r²SCAN+rVV10 predicts that SiH2(NHtBu)2 adsorbed on hydroxylated monoclinic ZrO2(-111), with 4.5 bridging OH per nm² (adsorbed as the whole molecule, 0.75 per square nanometre) (remark: a bond of the surface opens) has a shortest bond from adsorbate N to surface Zr of 2.52 Å, a shortest bond from adsorbate H to surface Zr of 2.15 Å, a shortest bond from adsorbate Si to surface O of 1.71 Å, a shortest hydrogen bond (O-H···N, from the surface's H to the acceptor) of 1.97 Å, a largest change in Si-H bond length on adsorption of 0.132 Å and a largest change in Si-N bond length on adsorption of 0.079 Å.